First-principles data

Formula & Space group & Case & Method & Remark & Result \\
\hline
Al2Ga2PAs3 & Pmm2 & neutral H at an interstitial site (H_{i}), 32-atom cell, chemical potentials of the pure elements & vdW-DF-C09 & doubtful: it includes the strain energy of another functional's geometry & formation energy 1.9 eV \\
GaZnMg6 & I4/mmm & Li dopant on a Ga site (LiGa), 1 out of 5 & rVV10 & doubtful: it includes the strain energy of another functional's geometry & substitution energy 0.0 eV \\
(11-20)-oriented Zn2Hg2S3Te surface & P3m1 & 8.1 Å thick layer & HISS & - & ionization potential 6.0 eV \\
(10-10)-oriented Sn2Al3ZnCa3 surface & P-62m & 6.3 Å thick layer & r²SCAN & - & density of states within about 0.2 eV of the Fermi level 0.589 states/eV per atom \\
Ca2MnI6 & - & Co substituting for Mn in a sheet, 1 in 4 & r²SCAN+rVV10 & - & ionization potential 6.5 eV \\
(100)-oriented ZnHg2S3 surface & Cmc21 & 18.1 Å thick layer & PBEsol+SOC & doubtful: it includes the strain energy of another functional's geometry & surface energy 0.2 J/m² \\
(010)-oriented ZnCdSSe surface & Pm & 6.0 Å thick layer & r²SCAN & - & ionization potential 6.2 eV \\
Zr2AuAl2 & P4/mbm & (100) surface, 16.4 Å film & WC & doubtful: it includes the strain energy of another functional's geometry & surface energy 2.1 J/m² \\
(100)-oriented Sc5Sb4S surface & I4/mmm & 8.1 Å thick layer & PBEsol & - & density of states within about 0.2 eV of the Fermi level 0.510 states/eV per atom \\
(11-20)-oriented CsClF6 surface & R-3 & 11.8 Å thick layer & LDA & - & electron affinity 5.3 eV \\
Al4ZnMgO8 & Amm2 & - & PBEsol & - & mean distance from Zn to its 6 nearest neighbours 2.158 Å \\
(001)-oriented V2TaN surface & C2/m & 5.6 Å thick layer & AM05 & doubtful: it includes the strain energy of another functional's geometry & surface energy 4.0 J/m² \\
RbNaPb2As2 & P3m1 & - & GW (G0W0 from PBEsol) & - & calculated band gap 0.5 eV \\
Rh3TiZr2 & Immm & neutral interstitial Rh (Rh_{i}), 36-atom cell, chemical potentials of the pure elements & optB88-vdW & doubtful: it includes the strain energy of another functional's geometry & formation energy 3.3 eV \\
(101)-oriented SnIn2Ag2 surface & P4/mbm & 6.1 Å thick layer & PBEsol & - & calculated band gap 0.0 eV \\
(110)-oriented Sn2CaS5 surface & P-1 & 7.7 Å thick layer & r²SCAN & - & surface energy 0.3 J/m² \\